Computed values

AM05 gives cubic Sr<sub>2</sub>TlTaO<sub>6</sub> [Fm-3m] a softest optical mode frequency at q = 0 (negative if unstable) of -193.2 cm⁻¹, a mean clamped-ion dielectric constant of 4.920, a n<sub>∞</sub> (orientational average) of 2.218 and an optical birefringence (extraordinary minus ordinary) of 0.000.
MACE-MPA-0 (machine-learned potential) gives tetragonal TaAu<sub>3</sub> [P4/nmm] a softest optical mode frequency at q = 0 (negative if unstable) of 42.16 cm⁻¹.
r²SCAN+D4 gives Zn4HgSTe4 [R3m] (remark: doubtful: the gap is so narrow that the bands may be inverted) a hole effective mass (harmonic mean over directions) of 0.190 m_0.
MACE-MPA-0 (machine-learned potential) gives tetragonal Rb<sub>2</sub>MnCl<sub>5</sub>Br [I4mm] a ΔH<sub>f</sub> of -1.53 eV per atom.